Computed values

At the DD-RSH-CAM level, a C interstitial in α-calcium difluoride shows a r_min(C–F), charge state q = +2 of 1.39 Å, a r_min(C–F), charge state q = +1 of 1.42 Å, a r_min(C–F), charge state q = 0 of 1.36 Å, a r_min(C–F), charge state q = -1 of 1.52 Å, a r_min(C–Ca), charge state q = -2 of 2.27 Å and a r_min(C–Ca), charge state q = -3 of 2.14 Å.
At the DFT-r2SCAN level, a C dopant on a F site in rutile magnesium difluoride (space group P4₂/mnm, no. 136) (remark: this charge state isn't settled) shows a r_min(C–F), charge state q = +5 of 1.30 Å, a distance of the C atom from the lattice site, charge +5 of 1.98 Å, a r_min(C–F), charge state q = +3 of 1.33 Å, a distance of the C atom from the lattice site, charge +3 of 1.42 Å, a r_min(C–Mg), charge state q = -2 of 2.07 Å and a distance of the C atom from the lattice site, charge -2 of 0.91 Å.